DFT results

As₂Li₂OTi₂ [I4/mmm, #139] by DFT (r2SCAN) => ΔHf -1.5 eV per atom
Rb3TaTe4 [Pnma] by hybrid DFT (HSE06) => computed bandgap 2.2 eV